Compound, Method, Remark, Valence offset (film less substrate) [eV], Conduction offset (film less substrate) [eV]
Pnma NdRhO3(001) on P4/nmm LaSF(001), r2SCAN+rVV10 with HSE06 band edges, 4f levels left out, 0.48, 0.39
CdO(100) [Fm-3m]/SiO2(001) [I-42d], r2SCAN+rVV10 with HSE06 band edges, -, 1.64, -5.30
"SiGe(110) [F-43m]/AlGaAs2(100) [P-4m2] [zincblende (110)], coincidence cell 3", r2SCAN+rVV10 with HSE06 band edges, this method missed its lab check, 0.51, -0.23
GaP(110) [F-43m]/SiC(110) [F-43m], r2SCAN+rVV10 with HSE06 band edges, -, 0.78, 0.77
InSb(110) [F-43m]/Sb2Se3(100) [Pnma], r2SCAN+rVV10 with HSE06 band edges, -, 0.74, -0.51
CrCl3(0001) [R-3]/Na2O(111) [Fm-3m], r2SCAN+rVV10 with HSE06 band edges, -, -2.40, -2.08
CdGeAs2(110) [I-42d]/AgGaSe2(110) [I-42d], r2SCAN+rVV10 with dielectric-dependent hybrid r2SCAN band edges, not checked against measurements, 0.72, -0.43
ZnSe(110) [F-43m]/SrTa4O11(11-20) [P6322], r2SCAN+rVV10 with HSE06 band edges, -, 2.01, -0.56
MgGeAs2(110) [I-42d]/AlAs(110) [F-43m], r2SCAN+rVV10 with HSE06 band edges, not checked against measurements, 0.27, -0.19
BAs(110) [F-43m]/Ga2AsP(100) [P-4m2] [zincblende (110)], r2SCAN+rVV10 with HSE06 band edges, -, 0.12, 0.12
Mg3BN3(10-10) [P63/mmc]/SrV2O6(101) [Pnma], r2SCAN+rVV10 with HSE06 band edges, -, 2.87, 1.24
Al2O3(100) [C2/m]/HgCdTe2(001) [P-4m2] [zincblende (100)], r2SCAN+rVV10 with HSE06 band edges, -, -3.01, 3.20